DFT (r2SCAN) gives RbCO2N5 (Cc) a net magnetization of 0.0 μB per atom.